First-principles data

Crystal & System & Functional & Remark & Effective formation energy E_f,eff at T = 300 °C, referenced to the stoichiometric bulk [eV] \\
\hline
Mo atom adsorbed on Si-terminated MoSi2(101) (C11b phase) & unreconstructed, termination with the lowest surface energy & RPBE & not checked against measurements; this ideal face wouldn't be stable in equilibrium; may not be converged with the cell's size & 1.93 \\